| Compound | Space group | System | Method | Surface energy [J/m²] |
|---|---|---|---|---|
| MgRu$_2$Ge$_2$ | I4/mmm | (100) face, film 6.3 angstroms in thickness | PET-OMAD-S (machine-learned potential) | 1.82 |